CdB14As4P12 in P-42m was studied in DFT (PBEsol), where its crystal density equals 3.82 g/cm3 and its ΔE vs. competing phases equals 35 meV per atom.
Be2SiO4 in I-42d was studied in r2SCAN meta-GGA, where its crystal density equals 3.21 g/cm3, its ΔE vs. competing phases equals 75 meV per atom and its cohesive energy equals 6.29 eV/atom. As measured, Be2SiO4 (phenacite, R-3) has a density of 3 g/cm³.
CoSc9Ga2Ta3Nb9O48 in P2 was studied in r2SCAN meta-GGA, where its crystal density equals 5.60 g/cm3, its ΔE vs. competing phases equals 15 meV per atom and its cohesive energy equals 6.83 eV/atom.
Y3ThN4 in R-3m was studied in r²SCAN+rVV10, where its crystal density equals 7.55 g/cm3, its ΔE vs. competing phases equals 27 meV per atom, its cohesive energy equals 6.78 eV/atom and its N(EF) equals 0.20 per eV per atom.
Within r2SCAN meta-GGA, ZrAl2 in Imma is found to have a crystal density of 4.44 g/cm3 and a N(EF) of 0.33 per eV per atom. As measured, ZrAl2 (P63/mmc) has a density of 4.561 g/cm³ (X-ray density).
HfMo3C3 in Pm-3m was studied in r2SCAN meta-GGA, where its crystal density equals 10.02 g/cm3, its ΔE vs. competing phases equals 161 meV per atom, its cohesive energy equals 6.84 eV/atom and its N(EF) equals 0.45 per eV per atom.
KNaSbAsF10 in P1 was studied in r²SCAN+rVV10, where its crystal density equals 3.40 g/cm3, its ΔE vs. competing phases equals 41 meV per atom and its cohesive energy equals 3.86 eV/atom.
Within r2SCAN meta-GGA, Rb2MgZn2Sn2S8 in C2 is found to have a crystal density of 3.66 g/cm3, a ΔE vs. competing phases of 59 meV per atom and a cohesive energy of 3.40 eV/atom.
Ba2MgCl6 in P-3 was studied in r²SCAN+rVV10, where its crystal density equals 3.74 g/cm3, its ΔE vs. competing phases equals 15 meV per atom and its cohesive energy equals 4.32 eV/atom.
Within r²SCAN+rVV10, Y2C3I in C2/m (no spin) is found to have a crystal density of 4.15 g/cm3, a cohesive energy of 6.04 eV/atom and a N(EF) of 0.233 per eV per atom.
Sr4PtBO3N in P4/nmm was studied in r²SCAN+rVV10, where its crystal density equals 6.32 g/cm3, its ΔE vs. competing phases equals 34 meV per atom, its cohesive energy equals 5.60 eV/atom and its N(EF) equals 0.05 per eV per atom.
Within r2SCAN meta-GGA, Fe9Zn in R-3m is found to have a crystal density of 7.96 g/cm3, a ΔE vs. competing phases of 16 meV per atom, a cohesive energy of 4.33 eV/atom and a N(EF) of 0.72 per eV per atom.
Ag2S2O7 in C2/c was studied in r²SCAN+rVV10, where its crystal density equals 4.77 g/cm3, its ΔE vs. competing phases equals -52 meV per atom and its cohesive energy equals 4.07 eV/atom.
Within r2SCAN meta-GGA, Au2Ti6N5 in R-3m is found to have a crystal density of 8.51 g/cm3 and a N(EF) of 0.36 per eV per atom.
Within r2SCAN meta-GGA, Ba2LaIn4B4N4 in Fmm2 is found to have a crystal density of 5.15 g/cm3, a ΔE vs. competing phases of 107 meV per atom, a cohesive energy of 5.08 eV/atom and a N(EF) of 0.44 per eV per atom.
Cu3Al5As2Se6 in I-43m was studied in r²SCAN+rVV10, where its crystal density equals 4.54 g/cm3, its ΔE vs. competing phases equals 1 meV per atom and its cohesive energy equals 4.04 eV/atom.